Computed values

## [Zn(C6H15NO3)(H2O)2]2+ in water, octahedral, singlet, ligand bound by 3 alcohol OH and 1 amine N, protonated at coordinated alcohol O ×3; ligand, in any protonation state: triethanolamine
B3LYP-D4/C-PCM with 12 explicit outer waters results
mean Zn–N_amine distance: 2.145 Å
average Zn–alcohol OH distance: 2.188 Å
mean Zn–O(H2O) bond length: 2.085 Å
number of solute–H···OH₂ hydrogen bonds to the outer waters: 6
number of H-bonds accepted from outer-shell waters: 4